Computed values

crystal; space group; theory; remark; result
SrZr2F10; C2/c; HSE06; -; "computed lowest direct bandgap 8.22 eV; computed band gap with SOC 8.22 eV"
Rb3Tl2AgCl6; C2/m; r2SCAN+rVV10; -; "computed lowest direct bandgap 3.78 eV; computed band gap with SOC 3.54 eV"
PtAu(SO4)2; C2/m; r²SCAN; -; "computed lowest direct bandgap 0.93 eV; computed band gap with SOC 0.59 eV"
DyCoH6; R-3m; r²SCAN; 4f levels left out; computed lowest direct bandgap 2.35 eV
RbCaErBr6; P-31c; r2SCAN+rVV10; 4f levels left out; computed lowest direct bandgap 5.25 eV
PbY2O5; Pbam; HSE06; -; "computed lowest direct bandgap 2.55 eV; computed band gap with SOC 2.45 eV; computed direct band gap with SOC 2.58 eV"
KSrZn2F8; I-4; HSE06; -; computed lowest direct bandgap 0.19 eV
C2H6Cl3O2Ta; P-1; HSE06; -; "computed lowest direct bandgap 4.49 eV; computed band gap with SOC 4.40 eV; computed direct band gap with SOC 4.46 eV"